LAK on r2SCAN geometries run on Ga2O3 with an amorphous structure, O atom (bonded to 3 Ga; 3.00 Å from the defect) at an O vacancy (charge 0; the missing O was bonded to 3 Ga; nearest metals Ga at 1.4 Å, Ga at 1.7 Å, Ga at 2.3 Å, Ga at 3.3 Å and Ga at 3.4 Å) (remark: such values missed their lab check; a learned potential made the glass; includes a lasting rearrangement of the glass) finished: quadrupole coupling C_Q of ¹⁷O = 4.73 MHz
RPBE//rev-vdW-DF2 run on CH2CNH adsorbed on the Al/Ru-terminated RuAl(110) surface (remark: the same calculation in rev-vdW-DF2 missed its lab check) finished: adsorption energy (negative if bound) = -1.58 eV, formation energy (against CH4(g), NH3(g) and H2(g)) = 2.85 eV
rev-vdW-DF2 run on S site substituted by CH in free-standing 2D 1T-ZrS2 (remark: such values missed their lab check) finished: transition level above valence band (+1/-1) = 0.37 eV, transition level below conduction band (+1/-1) = 0.77 eV, transition level relative to the vacuum level (+1/-1) = -6.23 eV
PBE0-D3(BJ)//ωB97X-D3(BJ) run on electron-induced fragmentation of a free AsCl2(NiPr2) molecule into AsCl2 + NiPr2⁺ + 2e⁻ with the ion in a rearranged structure (remark: not checked against measurements) finished: thermochemical threshold energy at 0 K = 7.09 eV
hybrid DFT (HSE06) run on Al_Hf near the a-HfO2/a-Al2O3 interface, 2.2 Å into the amorphous HfO2 from interface 2, at a site bonded to 6 O, Fermi level at the VBM of amorphous HfO2, against fcc Al and hcp Hf (remark: one site in one model; not converged with the cell's size; a hybrid's energy for a metal is a doubtful reference; not checked against measurements) finished: formation energy (charge +1) = 2.39 eV, formation energy (charge 0) = 4.13 eV, formation energy (charge -1) = 5.48 eV
HSE06 + one-dimensional multiphonon theory run on 3C-silicon carbide [F-43m, cubic], Mg_Si, net spin 1 μB at charge -1 and 0 μB at charge -2 (remark: from an extrapolated curve; other routes probably dominate; such values missed their lab check badly, and real capture can be far faster) finished: direct multiphonon capture cross-section at 300 K (hole capture at charge -2) = 1.3e-16 cm², direct multiphonon capture cross-section at 150 K (hole capture at charge -2) = 2e-16 cm², direct multiphonon capture cross-section at 450 K (hole capture at charge -2) = 1.6e-16 cm², direct multiphonon capture coefficient at 300 K (hole capture at charge -2) = 1.2e-09 cm³/s, activation energy of the capture cross-section near 300 K (hole capture at charge -2) = 0.00 eV
RPBE run on Be at the coincidence interface of Mo(001) with TiN(001), one solute atom per 0.79 nm², matched at 8:9 surface cells, rotated by 45°, TiN strained by -0.7% and -0.7% (remark: not checked against measurements; an idealized interface, with no sites tried inside the TiN) finished: segregation energy from a substitutional site in bulk Mo (negative if bound) (most stable site) = -1.90 eV
DFT (r2SCAN) run on a-In–Ga–Zn–O with cation ratio In:Ga:Zn = 2:1:1, O atom (bonded to 1 In, 1 Ga and 1 Zn; 3.23 Å from the defect) at interstitial H (charge -1; as H on metal; nearest metals In at 1.8 Å, In at 1.9 Å, Zn at 2.7 Å, Zn at 3.0 Å and In at 3.2 Å) (remark: not checked against measurements; a learned potential made the glass; usually not the lowest form at this charge; without the cell's charged background, about 0.2 eV higher per unit of positive charge; with the core hole its sign may differ) finished: initial-state O 1s binding-energy shift (relative to its element's mean in the defect-free film) = -0.40 eV, initial-state O 1s binding-energy shift (relative to the same atom without the defect) = 0.05 eV
B3LYP-D4/C-PCM with no outer waters run on aqueous [TiO(C9H6NO)(OH)3]²⁻, distorted octahedral, singlet, ligand bound by 1 phenolic O and 1 ring N; ligand, in any protonation state: 8-hydroxyquinolinate finished: bond length from Ti to the ligand's phenolic O = 2.276 Å, bond length from Ti to the ligand's ring N = 2.312 Å, bond length from Ti to oxo = 1.701 Å, shortest bond length from Ti to hydroxide = 1.976 Å, longest bond length from Ti to hydroxide = 1.986 Å
DFT (r2SCAN) run on Mn on the Al site at the CSL interface between Al-terminated θ-CuAl2(001) and TiN(001), substituting for Al 1.0 Å from the interface plane, one solute atom per 0.72 nm², matched at 1:4 surface cells, rotated by 0°, TiN strained by 0.3% and 0.3% (remark: not checked against measurements; an idealized interface, with no sites tried inside the TiN) finished: segregation energy from a substitutional site in bulk CuAl2 (negative if bound) = -0.11 eV
DFT (PBEsol) run on otherwise H-terminated Si(110), band of the antisymmetric Ge-H stretch of GeH3 bonded to Ge (2 modes per cell) at the reacting site after the step Ge2H6(g) → GeH3* + GeH3* (at two bonded surface atoms (bare Ge and bare Ge)), 1.3 nm² cell (remark: the product may have lower forms) finished: mean length of the stretching bonds = 1.539 Å
DFT (r2SCAN) run on alpha-aluminium oxide [R-3c, rhombohedral], Y_Al-H_i, charge +1 finished: Bader charge of O (one atom 2.7 Å from the defect's centre) = -1.66 e, Bader charge of Al (one atom 2.7 Å from the defect's centre) = 2.51 e, Bader charge of O (one atom 2.8 Å from the defect's centre) = -1.60 e, Bader charge of O (one atom 2.9 Å from the defect's centre) = -1.67 e, Bader charge of O (one atom 3.4 Å from the defect's centre, the lower in value of 2 sorts there) = -1.67 e, Bader charge of O (one atom 3.4 Å from the defect's centre, the higher in value of 2 sorts there) = -1.59 e